First-principles data

r2SCAN+rVV10 run on TlCaCd₄O₇H₆F₅(001) surface (Pm, #6) (remark: may be polar) finished: γ_surf = 0.83 J m⁻²
r2SCAN+rVV10 run on SnGaSb(11-26) surface (P6₃mc, #186) finished: γ_surf = 0.73 J m⁻²
r2SCAN+rVV10 run on Rb₃SbTe₃Se(02-21) surface (R3m, #160) finished: γ_surf = 0.29 J m⁻²
DFT (r2SCAN) run on Cu3ScTi3O9 (P3), (2-1-11) surface finished: γ_surf = 0.98 J m⁻²
DFT (r2SCAN) run on Sc₂MgO₄(311) surface (Fd-3m, #227) finished: γ_surf = 1.63 J m⁻²
DFT (r2SCAN) run on Ni₄Nb₄TaP₄(231) surface (I4/m, #87), spin polarization neglected finished: γ_surf = 2.14 J m⁻²
DFT (r2SCAN) run on NiPrGe₃(100) surface (Cmmm, #65), spin polarization neglected finished: γ_surf = 1.22 J m⁻²
DFT-PBEsol run on Th₂Cr₂LaN₆(105) surface (I4/mmm, #139) finished: γ_surf = 1.58 J m⁻²
DFT (r2SCAN) run on SrBa₂SeO₆(210) surface (Fm-3m, #225) finished: γ_surf = 1.01 J m⁻²
DFT-PBEsol run on rutile RuO₂(100) surface finished: γ_surf = 1.66 J m⁻²
DFT (r2SCAN) run on Fe₃Lu(0001) surface (R-3m, #166) finished: γ_surf = 1.93 J m⁻²
DFT (r2SCAN) run on TiW7 (P4/mmm), (312) surface finished: γ_surf = 3.66 J m⁻²
DFT (r2SCAN) run on corundum-type Rh₂O₃(01-12) surface finished: γ_surf = 1.59 J m⁻²
DFT (r2SCAN) run on ThSiO4 (I41/amd), (310) surface finished: γ_surf = 1.12 J m⁻²
DFT (r2SCAN) run on Zn₃Hf(110) surface (Fm-3m, #225) finished: γ_surf = 1.08 J m⁻²
DFT (r2SCAN) run on K3NaAg4(NO3)4F4 (P1), (1-10) surface (remark: perhaps lowered by a distortion) finished: γ_surf = 0.30 J m⁻²